Computed values

According to r2SCAN+rVV10, Pb(111) [Fm-3m] grown on Bi(0001) [R-3m] has a work per unit area to separate the interface into two free surfaces of 0.581 J/m^2, a shortest nearest-neighbour distance across the interface of 3.26 Å and a contact potential V_c of -0.218 eV.
At the r2SCAN+rVV10 level, ScAlN2(100) [Pmc21] [wurtzite (11-20)] grown on HgCdTe2(100) [P-4m2] [zincblende (110)] shows a work per unit area to separate the interface into two free surfaces of 0.754 J/m^2, a shortest nearest-neighbour distance across the interface of 2.17 Å and an interface dipole potential step ΔV of -1.81 eV.
At the r2SCAN+rVV10 with HSE06 band edges level, a vertical HfNBr/BiOBr heterostructure of monolayers (remark: this method failed a lab check: barrier for holes) shows an E_v(BiOBr) - E_v(HfNBr) of -0.943 eV.
According to r2SCAN+rVV10, DyH2(110) [Fm-3m] grown on HfS3(001) [P21/m] (remark: this method failed a lab check: work of separation) has a work per unit area to separate the interface into two free surfaces of 1.85 J/m^2.
According to r2SCAN+rVV10, Fm-3m ThN(100) on F-43m ZnSe(100) (remark: this method failed a lab check: work of separation) has a work per unit area to separate the interface into two free surfaces of 1.47 J/m^2.
According to r2SCAN+rVV10, SrMg2Sb2(0001) [P-3m1] grown on ZrO2(110) [P21/c] has a work per unit area to separate the interface into two free surfaces of 1.18 J/m^2, a shortest nearest-neighbour distance across the interface of 1.93 Å and an interface dipole potential step ΔV of 1.06 eV.
According to HSE06 with r2SCAN's spin-orbit shift, a vertical MgAl2Se4/BiITe heterostructure of monolayers has a calculated E_g(BiITe) of 1.17 eV and a calculated E_g(MgAl2Se4) of 2.10 eV.
At the r2SCAN+rVV10 with HSE06 band edges level, Pm-3m Ni3Si(100) on Pbcn MgNb2O6(010), fit 2 (remark: this method failed a lab check: a barrier's change between two metals on one substrate) shows a Schottky barrier height for electrons of 1.28 eV and a Schottky barrier height for holes of 3.90 eV.